According to HISS, the (100) surface of B5P2AsSb2 (C2) (11.5 Å film) has a theoretical direct gap Eg,dir of 1.014 eV.
At the N12-SX level, Sr3PbTe4 (P4/mmm) shows a theoretical direct gap Eg,dir of 1.875 eV.
According to hybrid DFT (HSE06), the (110) surface of Rb2CdZn2O4 (C2/m) (13.1 Å film) (remark: doubtful: the cells may differ in a second way, such as a distortion that only some of them made, so their differences needn't come from the stated change) has a theoretical direct gap Eg,dir of 2.971 eV.
At the GW (G₀W₀@r2SCAN) level, CaCdI₄ (C2/m, #12) shows a theoretical direct gap Eg,dir of 4.203 eV.
At the DFT (r2SCAN) level, a (0001) film of AcAt3 (about 12 Å thick) shows a theoretical direct gap Eg,dir of 2.943 eV.
According to r2SCAN+rVV10, the K₅H₄F (100) surface (Immm, #71) (slab thickness = 5.9 Å) has a theoretical direct gap Eg,dir of 3.186 eV.
At the hybrid DFT (HSE06) level, a two-dimensional crystal of MoSeTe (Imm2, #44) (layer count 2) shows a theoretical direct gap Eg,dir of 1.533 eV.
According to hybrid DFT (HSE06), Li₄SeO₅ (C2/c, #15) has a theoretical direct gap Eg,dir of 5.039 eV.
At the r2SCAN+SOC level, GaAl4PSb4 (Imm2) shows a theoretical direct gap Eg,dir of 0.685 eV.
At the hybrid DFT (HSE06) level, MgAg2GeO4 (I-4) shows a theoretical direct gap Eg,dir of 2.066 eV and a hole effective mass mh* harmonically averaged over directions of 2.498 mₑ.
According to DFT (r2SCAN), the NaICl₂ (101̄0) surface (P6₃/mmc, #194) (slab thickness = 15.2 Å) has a theoretical direct gap Eg,dir of 1.525 eV.
According to hybrid DFT (HSE06), a (110)-oriented film of LaPtAs (roughly 7 angstroms thick, using the ordered phase's crystallographic axes) has a theoretical direct gap Eg,dir of 0.495 eV.